DFT results

At the HSE level, a gallium dopant on a silicon site in Sn2Ge5Si (Pmm2) (1 in every 4 substituted) shows a theoretical energy gap between occupied and unoccupied states of 0.000 eV.
At the r²SCAN+rVV10 level, a neutral vacant selenium site (site 2 of 4) in CrPSe4 (P-1) (calculated in a cell of 36 atoms) shows a total spin moment m_s of the cell of 18 μ_B and a largest atomic spin magnetic moment of 3.070 μ_B.
At the r²SCAN+D3(BJ) level, the (100) surface plane of PdZrAs2 (P4/nmm) (7.7 Å thick film) shows a surface energy σ of 1.64 J/m².
At the HSE06+D3(BJ) level, RaGa2Br6 (R3) (remark: doubtful) shows a directional harmonic mean hole mass ⟨1/m_h*⟩⁻¹ of 2.481 m₀.
According to LDA, BaSrO4 (Cmmm) (remark: doubtful: it includes the strain energy of another functional's geometry) has a mixing enthalpy with respect to I4/mmm BaO2 and I4/mmm SrO2 of 29.91 meV atom⁻¹.
At the GGA-PBEsol level, Ir12Ni3Ru (Immm) shows a theoretical energy gap of 0.00 eV.
According to GGA-PBEsol, the (100) surface plane of LaFeGe3 (I4mm) (4.3 Å thick film) has a work function Φ of 4.05 eV.
According to HSE, a neutral gallium-on-titanium antisite defect in Ti2Ga5 (P4/mbm) (calculated in a cell of 42 atoms) has a density of states N(E) averaged over approximately E_F ± 0.4 eV of 0.382 states/eV per atom.
According to GGA-PBEsol, WSO2 (P4/mmm) has a mean atomic volume of 17.0 A^3/atom.
According to r²SCAN, Cd substituting for In (next to 4 As) in In2Ga5P2As5 (P1) (1 in 4) has a lattice parameter a of 4.004 Å, a cell length b of 7.015 Å, a unit-cell parameter c of 12.26 Å, a mean dopant-site bond length (CN = 4) of 2.612 Å and a change in average atomic volume of -0.312 %.
At the GGA-PBEsol level, Ca4SnO5 (I4) shows a lattice parameter a of 7.569 Å, a unit-cell parameter c of 4.949 Å, a D_calc of 4.205 g/cc, an average nearest-neighbor distance of 2.259 Å and an average bond length from Sn to its 6 closest atoms of 2.488 Å.
At the HSE level, the (001) surface plane of HfZr2C3 (I4/mmm) (13.9 Å thick film) shows a theoretical energy gap of 0.00 eV.
At the GGA-PBEsol level, a neutral vacant chlorine site in La2CN3Cl (Cmmm) (calculated in a cell of 28 atoms) shows a total spin moment m_s of the cell of 1 μ_B and a largest atomic spin magnetic moment of 0.027 μ_B.
According to sX-LDA, K3NaFe2O8 (P-3m1) has a theoretical largest eigenvalue gap in the neighborhood of the Fermi level of 2.352 eV, a theoretical energy gap between occupied and unoccupied states of 2.352 eV and a largest atomic spin magnetic moment of 3.336 μ_B.
At the AM05 level, Sb substituting for Sn in La5AuSn2 (Pbam) (1 in 8) shows a density of states N(E) averaged over approximately E_F ± 0.4 eV of 1.101 states/eV per atom.
According to WC, a scandium dopant on a strontium site in Sr2OsO6 (P-3) (1 in every 6 substituted) (remark: doubtful: it includes the strain energy of another functional's geometry) has a substitutional energy of -0.51 eV.
According to r²SCAN, CaLa2HfO6 (P2_1/c) has a mean atomic volume of 14.5 A^3/atom.
According to GGA-PBEsol, a tin dopant on a platinum site (site 2 of 2) in FePt3 (P4/mmm) (1 in every 24 substituted) has a density of states N(E) averaged over approximately E_F ± 0.4 eV of 0.888 states/eV per atom, a spin polarization ratio near the Fermi energy of 2.96 %, a total spin moment m_s of the cell of 0.296 μ_B and a largest atomic spin magnetic moment of 3.302 μ_B.
According to MN12-SX, a neutral vacant tellurium site in Ga4TeSe3 (Pmn2_1) (calculated in a cell of 32 atoms) has a theoretical largest eigenvalue gap in the neighborhood of the Fermi level of 0.678 eV and a theoretical energy gap between occupied and unoccupied states of 0.678 eV.
According to r²SCAN, Ti2MoCu (Fm-3m) has a formation enthalpy of -0.12 eV per atom.
At the GGA-PBEsol level, a tungsten dopant on a molybdenum site (site 1 of 2) in α-NiMoO4 (C2/m) (1 in every 4 substituted) shows a substitutional energy of -0.64 eV.
According to HSE, Nb3Ni (Pm-3n) has a density of states N(E) averaged over approximately E_F ± 0.4 eV of 0.826 states/eV per atom.
According to r²SCAN, a carbon dopant on a sulfur site in Zr3N2S (P6_3/mmc) (1 in every 6 substituted) has a substitutional energy of 2.62 eV.
At the BEEF-vdW level, a neutral vacant sulfur site (site 8 of 8) in Ta2NbWS8 (P3m1) (48-atom supercell, elemental reference states) (remark: doubtful: it includes the strain energy of another functional's geometry) shows a defect formation energy of 3.47 eV.
When undoped Zn3P2 (tetragonal, P42/nmc) is measured, the band gap is 1.5 eV (direct). At the HSE level, V substituting for Zn (site 3 of 3) in α-Zn3P2 (P42/nmc) (1 in 24) shows a theoretical largest eigenvalue gap in the neighborhood of the Fermi level of 0.827 eV, a theoretical energy gap between occupied and unoccupied states of 0.827 eV, a total spin moment m_s of the cell of 3 μ_B and a largest atomic spin magnetic moment of 2.356 μ_B.
At the HSE level, a neutral native gold interstitial in Mg3Y3PdAuCu (P3) (27-atom supercell, elemental reference states) (remark: doubtful: it includes the strain energy of another functional's geometry) shows a defect formation energy of 0.10 eV.
According to GGA-PBEsol, KReCl4F2 (I4/mmm) has a density of states N(E) averaged over approximately E_F ± 0.4 eV of 0.465 states/eV per atom, a spin polarization ratio near the Fermi energy of 94.50 % and a largest atomic spin magnetic moment of 1.405 μ_B.
According to mBEEF, Br substituting for Sb in AlSb (F-43m) (1 in 16) has a total spin moment m_s of the cell of 0.000 μ_B and a largest atomic spin magnetic moment of 0.000 μ_B.
At the r²SCAN+rVV10 level, the (100) surface plane of NiAgCu2 (I4/mmm) (7.5 Å thick film) (remark: doubtful) shows a density of states N(E) averaged over approximately E_F ± 0.2 eV of 0.569 states/eV per atom.
At the HISS level, a neutral Ga vacancy (site 3 of 4) in Y2ScGa9 (P4/mmm) (48-atom cell) shows a density of states N(E) averaged over approximately E_F ± 0.4 eV of 0.306 states/eV per atom.
According to HSE, a neutral vacant palladium site (site 3 of 3) in Pd5Ag (P4/mmm) (in the palladium-rich limit, using a cell of 54 atoms) (remark: doubtful: it includes the strain energy of another functional's geometry) has a defect formation energy of 1.21 eV.
At the GGA-PBEsol level, a thin film exposing the (10-10) face of LuAgSn (with a thickness of about 8 Å) shows a work function Φ of 4.60 eV.